Simulation summary

Compound & Symmetry & Case & Method & Density of states within about 0.2 eV of the Fermi level [states/eV per atom] \\
\hline
Ti$_4$Mo(010) slab & No. 11 & 8.7 Å slab & r2SCAN & 1.313 \\